Calculated properties

Au6NiBi in P4/mmm, no. 123 / PBEsol (remark: without LO-TO splitting) / highest phonon wavenumber at q = 0 (without LO–TO splitting) 160 cm^-1
Ba4Ca2SnGeTe8 in C2/m, no. 12, +4.5% shear, axes [001] and [010] / PBEsol / strain-induced change in total energy 9.401 meV/atom / stress in shear 1.881 GPa
LaPtPdIn in P63mc / MS-PBEl (remark: doubtful: it includes the strain energy of another functional's geometry) / formation energy -0.9 eV atom⁻¹
cubic tin dioxide in Pa-3, no. 205 / HSE06 / calculated lowest direct band-gap energy E_dir 2.758 eV / orientationally averaged effective hole mass (harmonic average) 1.817 m0 [expt.: SnO2 (rutile, P42/mnm): band gap = 3.7 eV (0 K)]
Ru6Ge2Si in P-62m, no. 189 / rMS-RPBEl / volume 13 A^3/atom
chalcopyrite CuGaTe2 in I-42d / HSE06 / calculated band gap Eg 1.3 eV [expt.: band gap = 1.23 eV (chalcopyrite)]
CdSiN2 in R-3m, no. 166 / PBEsol / volume 15 A^3/atom
Nb4Ga3 in P6/mmm, no. 191, ε_[1-100] = -0.5%, uniaxial / r2SCAN / strain averaged over the two transverse directions 0.148 %
Co2Fe5Pd3 in P2/m, no. 10 / SevenNet-l3i5 (machine-learned potential) (remark: without LO-TO splitting) / highest phonon wavenumber at q = 0 (without LO–TO splitting) 290 cm^-1
Rb2TeCl4I2 in I4/m, no. 87 / PBEsol / static relative permittivity 8
half-Heusler NbIrGe in F-43m, no. 216 / PBEsol (remark: doubtful) / static relative permittivity 30
WMoO6, sheet, -0.8% biaxial strain in its plane / TASK / orientationally averaged effective hole mass (harmonic average) 1.140 m0